DFT results

transition-state theory on rev-vdW-DF2//r2SCAN+rVV10 (no better than guessing on published processes) predicts that the initial uptake of MoCl5 after the inhibitor trichloro(propyl)silane (100 Pa; a layer with a one-molecule gap in each cell wherever it stays) on bare Mo(110) vs. amorphous Si₃N₄, NH₂ and NH densities 4.3 and 4.3 nm⁻² (precursor at 10 Pa) (remark: this method missed its lab check on sticking probabilities; first steps on ideal surfaces, not a film's selectivity; one patch of a glass that a learned potential made; the slab has a lower form; this approach missed its lab check on selectivity; uptake on Mo(110) may be too high; uptake on Si3N4 is rough) has a base-10 logarithm of the uptake rate on Mo(110) relative to Si₃N₄ at 250 °C of 12.4.